DFT results

Crystal  Space group  Method  Formation energy [eV per atom]
LaAuGaAl2  Imm2, orthorhombic  r2SCAN  -0.7
YMg5  P6/mmm  r2SCAN  0.0
CaIn7  Fm-3m, cubic  r2SCAN  -0.2
Ba10Ge7O3  P-6m2, hexagonal  r2SCAN  -1.3
Sc3MnNi2  P4/mmm, tetragonal  r2SCAN  -0.3
La2PdAu3Al4  P-4m2  r2SCAN  -0.9
Tl3CeF7  Cm, monoclinic  r2SCAN  -2.9
Ta4SnC2P  P-6m2, hexagonal  r2SCAN  -0.6